Simulation summary

Within r2SCAN, CaCoS2O8 in C2/m (+1% uniaxial strain along [100]) is found to have a volume per atom of 12 Å³/atom.